First-principles data

formula, space group, system, functional, average outward displacement of the defect's nearest neighbors [angstrom], maximum displacement of a host atom from its unrelaxed position [angstrom]
S3SeW2, "P-3m1, #164", "neutral V_W (next to 3 S and 3 Se), cell size N_atoms = 36", r²SCAN+D3(BJ), -0.008, 0.124
GeSi6Sn, "P-42m, #111", "neutral V_Ge, cell size N_atoms = 32", PBE, -0.302, 0.552
GeO16Si3Sn4, "Imm2, #44", "neutral V_O (site 6 of 8), cell size N_atoms = 24", PBE, 0.015, 0.669
NbSe2 (niobium(IV) selenide), "P6_3/mmc, #194", "neutral V_Se, cell size N_atoms = 24", PBE+D3(BJ), 0.183, 0.396
L12 Pd3Sc, "Pm-3m, #221", "neutral V_Sc, cell size N_atoms = 32", PBEsol, -0.030, 0.030
MoTaV4, "F-43m, #216", "neutral vanadium-on-tantalum antisite defect, cell size N_atoms = 24", PBEsol, -0.019, 0.025
HfO7SiY2, "Cm, #8", "neutral V_O (site 1 of 5), cell size N_atoms = 33", PBEsol, -0.024, 0.069
Nb3S8Ta, "P2/m, #10", "neutral V_Nb (site 3 of 3), cell size N_atoms = 24", PBE+D3(BJ), -0.068, 0.213
HfMoS3Te, "P3m1, #156", "neutral V_S (site 3 of 3), cell size N_atoms = 24", rev-vdW-DF2, 0.021, 0.113
Zr2CSn MAX phase, P63/mmc, "neutral C vacancy, 32-atom cell", r2SCAN, 0.074, 0.076
ZrTi7N4, Amm2, "neutral N vacancy (site 2 of 3), 24-atom cell", PBE, 0.033, 0.099
MoS3SeTa, "P3m1, #156", "neutral Se_Mo, cell size N_atoms = 24", rev-vdW-DF2, 0.110, 0.154
zinc-blende GaP, F-43m, "neutral Ga vacancy, 32-atom cell", PBEsol, -0.153, 0.153
TaMoS2Se2, P-6m2, "neutral Ta vacancy, under -3% of biaxial strain in the (0001) plane (on the ordered crystal's own axes), 24-atom cell", PBE+D3(BJ), -0.039, 0.067
Al3As4B, "R3m, #160", "neutral V_As (site 4 of 4), cell size N_atoms = 32", PBEsol, -0.227, 0.273
CuAu-ordered Ga2SbAs, P-4m2, "neutral Sb vacancy, 32-atom cell", PBE, -0.496, 0.688